Calculated properties

compound, space group, case, method, remark, substitution energy [eV]
niobium tungsten sulfide NbWS4, R3m, "Fe_{Nb} defect, 1 in 4", vdW-DF-cx, doubtful: it includes the strain energy of another functional's geometry, 1.58
Si2CO2, -, "Ga_{Si} defect in a sheet, 1 in 8", PBEsol, -, 3.09
MoSeTe, P-6m2, "Bi_{Te} defect, 1 in 8", PBE+D3(BJ), -, 1.21
4H-SiC, P63mc, "P substituting for C (site 2 of 2), 1 in 16", PBEsol, doubtful, 2.64
In6P5As, P1, "Si_{P} defect (site 4 of 5), 1 in 10", PBE, doubtful, 1.55
Ge4Si, I-4m2, "Mn substituting for Si, 1 in 6", MACE-MPA-0 (machine-learned potential), -, 1.36
chromium niobium sulfide CrNbS4, P-6m2, "Co_{Cr} defect, 1 in 4", rVV10, "doubtful: the cells may be in different spin or electronic states, so their differences needn't come from the stated change", 1.59
cadmium zinc sulfide CdZn2S3, I-4m2, "Cl_{S} defect (next to 2 Cd and 2 Zn), 1 in 15", r²SCAN+D3(BJ)-ATM, doubtful: it includes the strain energy of another functional's geometry, 1.49
ordered WS1.5Se0.5, P3m1, "As_{Se} defect, 1 in 4", rev-vdW-DF2, -, 1.57
NbWTe4, P-6m2, "I substituting for Te (next to 3 W), 1 in 16", PET-OMat-S (machine-learned potential), doubtful: it includes the strain energy of another functional's geometry, 0.77
InBNSb, R3m, "O_{N} defect, 1 in 7", PBE, doubtful: it includes the strain energy of another functional's geometry, -1.41
antifluorite dipotassium monosulfide, -, "Cl_{S} defect, 1 in 8", PBEsol, doubtful: it includes the strain energy of another functional's geometry, 0.04
ordered Ge1.5Si1.5N4, R3, "In_{Ge} defect, 1 in 6", PBE, -, 2.50
silver monoiodide, Fm-3m, "Ca_{Ag} defect, 1 in 16", LDA, -, -2.99
RhCuAl4 intermetallic, I422, "Mn_{Cu} defect, 1 in 4", PBEsol, -, 0.47
KCdSb, P4/nmm, "In substituting for Cd, 1 in 8", SevenNet-0 (machine-learned potential), -, 0.17